Be17Cr2 (R-3m), spin polarization neglected
functional: r²SCAN
E_form: -0.01 eV/atom

Ru2Cd2O7 (Fd-3m)
functional: r²SCAN
shear modulus of elasticity: 90 GPa
elastic modulus (E): 231 GPa